Calculated properties

[DFT-r2SCAN] CuMnHfSe4 (Imma): DOS(EF) (with SOC) = 0.30 per eV per atom
[DFT-r2SCAN] Cu₆BaTe₆S (No. 3): DOS(EF) (with SOC) = 0.03 per eV per atom
[r²SCAN+rVV10] Pu₃ThK₄S₈ (No. 166): DOS(EF) (with SOC) = 0.61 per eV per atom
[DFT-r2SCAN] Sn₃RhCo₂ (No. 65): DOS(EF) (with SOC) = 0.32 per eV per atom
[DFT-r2SCAN] PtNi₂Ge (No. 140): DOS(EF) (with SOC) = 0.35 per eV per atom
[DFT-r2SCAN] Ru2TiSn (P4/mmm): DOS(EF) (with SOC) = 0.02 per eV per atom
[DFT-r2SCAN] HfPtZn (P-62m): DOS(EF) (with SOC) = 0.47 per eV per atom, cohesive energy including spin-orbit coupling = 5.09 eV atom⁻¹
[DFT-r2SCAN] RuTh₂B₁₀ (No. 55): DOS(EF) (with SOC) = 0.19 per eV per atom